DFT results

Calculations on an O atom (neighbours Ga at 1.84 Å (which has 4 O), Ga at 1.85 Å (4 O), Zn at 1.98 Å (4 O)) in a-GaZnO (Ga:Zn = 1:1) (pristine, quenched model 1, 1 eV broadening, energies calibrated against the measured ZnO peak) with LAK with a full core hole on r2SCAN geometries (remark: not checked against measurements; a learned potential made the glass) yield an O K-edge absorption cross section at the 1st of 3 peaks of 1.22 Mb, an O K-edge XAS peak cross-section (peak 2 of 3) of 0.85 Mb and a photoabsorption cross-section σ at the 3rd of 3 O K-edge peaks of 0.45 Mb. Calculations on Al-for-Ti substitution at the (101) twin boundary of C54-TiSi₂ (solute loading 2.49 atoms nm⁻², a the shortest axis, c the longest) with r2SCAN + Landauer transport (remark: this method missed its lab check on pure metals' clean boundaries; may not be converged) yield a change in specific resistance relative to the clean grain boundary of 0.353 fΩ m², an areal resistance of 1.34 fΩ m², a mean electron reflectivity of 46.2 % and a Landauer conductance divided by cross-sectional area of 0.3463 ×10¹⁵ S/m². With LDA, we obtain for cubic zinc-blende Al₀.₇₅Sc₀.₂₅N with 4.17% of the cations substituted by Ca and 4.17% by Hf (σ = 0, single SQS configuration, Al₃₂Sc₁₂Hf₂Ca₂N₄₈) (remark: not checked against measurements) an energy difference from the wurtzite phase, E − E_wurtzite of 122.5 meV per formula unit. With RPBE//r2SCAN+rVV10, we obtain for the reaction I* + H* → HI(g) (recombinative desorption) at two top atoms that face each other across a trough (Si-I and Ge-H) on Si(110) with H termination away from the reaction site (surface supercell of 1.25 nm²) (remark: not checked against measurements) a ΔE_rxn (separated products) of 2.24 eV. Calculations on an Ag_Zn-N_O pair in wurtzite ZnO (P6₃mc) (charge -1, spin 1/2, about C3v symmetry, nucleus: O with 4 Zn at 1.98 Å, 5.41 Å from the atom with the most spin) with DD-PBE0 on HSE06 geometries yield an isotropic ¹⁷O hyperfine constant A_iso of -1.80 MHz, an axial component of the ¹⁷O hyperfine tensor, (A∥ − A_iso)/2 of -0.21 MHz, a ¹⁷O nuclear quadrupole coupling e²Qq/h of 0.14 MHz and a spin density integrated over the atom's Voronoi cell of 0.002 electrons. With r2SCAN+rVV10 on rev-vdW-DF2 geometries, we obtain for an ordered monolayer of the carboxylic acid C13H26O2 (R-COOH → RCOO* + ½ H2, R = dodecyl) on pristine (111) facet of Al (packing density 3.63 molecules/nm², 1 per supercell) (remark: not checked against measurements; a thicker slab binds a little more weakly) an energy change per molecule on reaction of the gas with the uncoated surface (negative if energy is released) of -2.69 eV. Calculations on the transition state of the gas-phase ligand exchange SiH3N(CH3)2 + In(CH3)3 → SiH2(CH3)(N(CH3)2) + InH(CH3)2 (singlet path) with ωB97X-D3(BJ) yield a d(Si–H) of the breaking bond of 1.64 Å, a Si-H Mayer bond order (breaking bond) of 0.56, a d(In–C) of the breaking bond of 2.32 Å, an In-C Mayer bond order (breaking bond) of 0.56, a distance between the Si and C atoms of the bond being made of 2.33 Å and a Mayer bond order of the forming Si-C bond of 0.52. Calculations on substitutional Ga on the Zr site in amorphous Zr₄₁Si₁₁N₄₈ (averaged over sites) with RPBE on r2SCAN geometries (remark: not checked against measurements; a learned potential made the glass) yield an E_sub (vs. bulk Ga and bulk Zr) of 3.10 eV. With HSE06, we obtain for a regular Si-Si bond with added F near the interface of SiO2 on Si0.75Ge0.25(001) strained to Si (1.5 Å into the Si0.75Ge0.25 from interface 1) (remark: one site in one model; the passivant doesn't stay bonded at the defect; the defect moves or rebonds away from this site; its depth differs with its charge; not checked against measurements) a F binding energy at fixed charge state q = 0 (free-atom reference, positive = bound) of 4.32 eV, a F binding energy relative to the gas-phase atom (positive when bound, E_F midway between the VBM and CBM of Si₀.₇₅Ge₀.₂₅) of 4.32 eV and a binding energy with respect to free atomic fluorine for a Fermi level at the Si₀.₇₅Ge₀.₂₅ conduction-band edge (positive means favourable) of 4.54 eV. Calculations on the (0001) surface of wurtzite (P63mc) GaN (with water at a chemical potential of -1.5 eV from a free molecule's energy at 0 K, lowest termination found, mean of both sides, with OH⁻ added on the polarization's positive face and H⁺ added on its negative one) with r2SCAN+rVV10 (remark: not checked against measurements) yield a water surface coverage of 4.3 H2O per nm². Calculations on the reaction Cu(acac)2* + H* → Cu(acac)* + Hacac* on Al-terminated θ-CuAl2(001) precovered with 16.4 H per nm² (1.83 nm² cell, Hacac: acetylacetone (enol), acac: acetylacetonate) with r2SCAN+rVV10//rev-vdW-DF2 (remark: the same calculation in rev-vdW-DF2 missed its lab check on clean surfaces' barriers; the surface itself rearranges; the layer rearranges into a higher form than its reference, and a lower one may exist; may include a further rebuilding of the surface; the clean surface was searched harder than the layer; only an estimate, as no saddle converged; it binds differently on the clean surface; the clean surface's cell may differ in width; further bonds break past the saddle) yield a transition-state destabilisation relative to the clean surface, both energies referenced to the gas (positive = less stable) of -0.19 eV. With r2SCAN+rVV10, we obtain for a surface Zr atom (bonded to 6 O, and to O of the adsorbate; 1.1 Å below the adsorbate-free surface's top heavy atom) beside intact adsorbed N2O on clean monoclinic ZrO₂(-111) surface (adsorbate coverage of 0.75 per nm²) a minimum bond distance r_min(Zr–O) of 2.04 Å, a longest Zr–O bond length of 2.27 Å and a Zr–O(ads) bond length of 2.54 Å. With HSE06 on r2SCAN geometries, we obtain for Ge (Fd-3m) with Be on 1.56% of the Ge sites (6.8×10²⁰ cm⁻³) (periodic array of neutral dopants, at the undoped r2SCAN lattice, no spin-orbit coupling, conduction band edge taken at L) (remark: this method missed its lab check) a shift of the absorption onset to higher energy on adding as many holes to the rigid bands of the undoped host of 0.883 eV, a conductivity effective mass of the undoped host with the same number of holes in the rigid-band model of 0.318 mₑ and a rigid-band unscreened plasma energy of the pristine host at equal hole density of 2.44 eV. Calculations on diffusion of the pair of substitutional Cl and a vacancy on Al sites along the coincidence interface of Al3Sc(111) with N-terminated WC-type TaN(0001) (matched at 1:4 surface cells, rotated by 0°, TaN strained by -1.6% and -1.6%) with r2SCAN (remark: this method missed its lab check; an idealized interface; a lower path may exist) yield a migration barrier E_m, [10-1] direction of 1.66 eV, a migration barrier E_m, [-12-1] direction of 1.66 eV, a lowest-direction migration energy relative to bulk of 0.06 eV and a migration barrier in the easiest direction minus the bulk's, plus the segregation energy of -1.16 eV. With RPBE ΔSCF on r2SCAN+rVV10 geometries, we obtain for a C atom (bonded to 3 F and C; C-F 1.34 to 1.37 Å, C-C 1.49 Å) of intact adsorbed hexafluoroacetylacetone (enol) on TiN(111) with a complete NH monolayer at the would-be N positions (adsorbate coverage of 1.08 per nm²) (remark: not checked against measurements; an idealized termination; a bond of the surface opens) a core-level C 1s binding-energy shift (relative to C bonded to 3 F and C in gaseous Hhfac, 1.32, 1.34, 1.35 and 1.54 Å from its heavy neighbours, after adding the adsorbate-free surface's work function) of -3.84 eV. With DD-PBE0 on HSE06 geometries, we obtain for a Mg_Ga-V_P pair in cubic GaP (charge -1, spin 1/2, about Cs symmetry, nucleus: Ga with 4 P at 2.35 to 2.36 Å, 3.95 Å from the atom with the most spin, mean of 2 alike) a spin density integrated over the atom's Voronoi cell of 0.025 electrons. With TASK on r2SCAN geometries, we obtain for hexagonal InN (P63mc) with O substituting for 6.25% of the N atoms (2.0×10²¹ cm⁻³) (non-SOC calculation, ordered array of neutral impurities, host at its undoped r2SCAN lattice constants) (remark: not checked against measurements) a free electrons per dopant of 1. Calculations on C on Zr's site in ZrSiO4 (I41/amd) with DD-RSH-CAM yield a zero-phonon line (ZPL) for hole capture at q = -1 of 5.05 eV, a lattice reorganization energy λ (h⁺ capture, initial q = -1) of 2.74 eV, a mean phonon energy ħω for hole capture at q = -1 of 104 meV, a S (Huang–Rhys, lower bound) for h⁺ capture at q = -1 of 26.2, a classical hole capture barrier from the configuration coordinate diagram (initial charge -1) of 0.48 eV and an emission maximum assuming radiative hole capture by a center of charge -1 of 2.30 eV. With HSE06, we obtain for a N_O-Si_Hf pair in hafnon (HfSiO₄) (charge-state-specific ground-state geometry) (remark: not checked against measurements) a lowest diagonal component of the elastic dipole tensor in its principal axes, for charge state -1 and a Fermi level at the valence band edge (positive if it swells the crystal) of -15.2 eV, a median eigenvalue of P_ij for q = -1 and E_F = E_v (positive = lattice expansion) of -5.8 eV and a most positive principal value of the elastic dipole tensor for charge state -1, Fermi level pinned at the VBM (positive for an expansive defect) of 7.7 eV. With rev-vdW-DF2, we obtain for the reaction Ru(Me-amd)2(CO)2* → Ru(Me-amd)(CO)2* + Me-amd* on Ru(0001) precovered with 7.5 O per nm² (1.59 nm² cell, Me-amd: N,N'-dimethylacetamidinate) (remark: this method missed its lab check on clean surfaces' barriers; the barrier may be far too high, as the path may not begin at the reactant's lowest pose; the clean surface was searched harder than the layer; it binds differently on the clean surface) a transition-state destabilisation relative to the clean surface, both energies referenced to the gas (positive = less stable) of 2.62 eV. With PBEsol, we obtain for interstitial O next to a vacancy of Al in Ni2Al3 (P-3m1) (vacancy on the 2d Al site) (remark: not checked against measurements; a lower pair with a displaced host atom isn't counted; only metastable, as the same atoms are lower as a pair) a formation energy above that of the most favorable O site, at the Ni-rich extreme where the formation energy of a native defect falls to zero of 2.34 eV, a formation energy above that of the most favorable O site, at the Al-rich extreme where the formation energy of a native defect falls to zero of 3.60 eV and an E_f − E_f,min for O sites at mid-range chemical potentials of 2.83 eV. With ωB97X-D3(BJ), we obtain for the pre-reaction complex of the gas-phase oxidative addition Co(CO)₂(NO) + HBr → CoHBr(CO)₂(NO) (S = 0) (remark: spin-contaminated) a Br–H distance (bond broken in the reaction) of 1.42 Å, a Mayer bond order (MBO) of the Br–H bond cleaved during the reaction of 0.96, a Co–Br separation for the bond created by the reaction of 2.57 Å, a Mayer bond order (MBO) of the Co–Br bond created during the reaction of 0.34, a Co–H separation for the bond created by the reaction of 3.22 Å and a Mayer bond order (MBO) of the Co–H bond created during the reaction of 0.00. With HSE06, we obtain for the Sr_Hf defect in monoclinic HfO₂ (P2₁/c) (charge -1, spin 1/2, about C1 symmetry, nucleus: O with 2 Hf at 2.02 to 2.09 Å, 1 O at 2.09 Å and 1 Sr at 2.38 Å, with the most spin) (remark: this charge is never the stable one) an atomic p spin population ρ_p (PAW sphere) of 0.482 electrons. With r2SCAN-D4/SMD//B3LYP-D4, we obtain for the aqueous cleavage of the Si-O bond of Si(CH3)2-O in the ring Si(CH3)2O(SiH2O)3 (a cluster model of a low-k organosilicate) by water (3 further explicit waters, in pure water, direct path with no adduct) (remark: this method missed its lab check) a free energy of the pre-reaction complex with respect to the isolated reactants at 25 °C of 22.3 kJ/mol, a relative free energy of the TS (Si-O formation, Si-O cleavage and 4 H transfers, separated reactants = 0, 25 °C) of 118.0 kJ/mol and a Gibbs free energy of the product complex relative to the separated reactants at 25 °C of 25.6 kJ/mol.